DFT results

pristine W(110) compared to a-TiO$_{2}$ with a surface OH density of 4.1 per nm², initial uptake of tetrakis(dimethylamido)hafnium after the inhibitor acetic acid (100 Pa; a layer with a one-molecule gap in each cell wherever it stays), at 10 Pa precursor by transition-state theory on r²SCAN+rVV10 (no better than guessing on published processes) (remark: this method missed its lab check on sticking probabilities; first steps on ideal surfaces, not a film's selectivity; one patch of a glass that a learned potential made; this approach missed its lab check on selectivity; uptake on TiO2 may be too high; uptake on W(110) is rough) => log10 of the uptake rate on W(110) over that on TiO2 (150 °C) -29.3, log10 of the uptake rate on W(110) over that on TiO2 (250 °C) -25.7, log10 of the uptake rate on W(110) over that on TiO2 (350 °C) -22.6